alpha-FeSi$_{2}$, substitutional Sb on the Si site, sublattice concentration 1/36 by r2SCAN+rVV10+SOC → DOS near E$_{F}$ (about ±0.4 eV) 0.415 states/eV per atom
PtPb2 (space group I4/mcm), (100) surface, 7.0 Å film by GGA-PBEsol (remark: doubtful) → DOS near E$_{F}$ (about ±0.2 eV) 0.405 states/eV per atom
trigonal Zr$_{3}$TiSeTe$_{7}$ (space group P3m1, no. 156), substitutional I on the Te site (site 6 of 7), sublattice concentration 1/21 by r2SCAN+D3(BJ) → DOS near E$_{F}$ (about ±0.4 eV) 0.411 states/eV per atom
tetragonal MnZnGa$_{2}$ (space group P4/mmm, no. 123), substitutional Al on the Zn site, sublattice concentration 1/8 by HSE06 hybrid DFT → DOS near E$_{F}$ (about ±0.4 eV) 0.212 states/eV per atom, net μ$_{spin}$ per cell 0.000 Bohr magnetons, maximum atom-resolved spin moment 4.149 Bohr magnetons
Ta5Co (space group Cmmm), (010) surface, 13.3 Å film by PET-OMat-S (machine-learned potential) → specific surface energy 2.51 J/m^2
CsRbPdSe2 (space group C2/m) by r2SCAN meta-GGA → formation energy -1.05 eV/atom
KCuTe, (11$\bar{2}$0) thin film, ~11 Å thick, indexed on the ordered crystal's axes, outermost K replaced by Rb by r2SCAN meta-GGA → electron affinity χ 2.11 eV
rhombohedral Mg$_{2}$InN (space group R$\bar{3}$m, no. 166) by HSE06 hybrid DFT (remark: doubtful: it includes the strain energy of another functional's geometry) → formation energy -0.48 eV/atom
trigonal Co$_{4}$Ag$_{5}$Cu$_{3}$ (space group P3m1, no. 156) by r2SCAN meta-GGA → DOS near E$_{F}$ (about ±0.4 eV) 0.555 states/eV per atom, spin polarization ratio near the Fermi energy -52.30 %, maximum atom-resolved spin moment 2.010 Bohr magnetons
monoclinic CoI$_{2}$O$_{6}$(100) surface (space group P2$_{1}$, no. 4), slab thickness = 10.8 Å by LDA+U (remark: doubtful: it includes the strain energy of another functional's geometry) → specific surface energy 0.89 J/m^2
orthorhombic ZnTiO$_{3}$(010) surface (space group Cmc2$_{1}$, no. 36), slab thickness = 20.5 Å by PBEsol+U (remark: doubtful: it includes the strain energy of another functional's geometry) → specific surface energy 0.47 J/m^2
tetragonal Ir$_{3}$Ge (space group I4/mcm, no. 140), neutral vacant Ir site (13-fold site), Ir-rich environment, 32 atoms per supercell by MACE-MPA-0 (machine-learned potential) → formation enthalpy 1.07 eV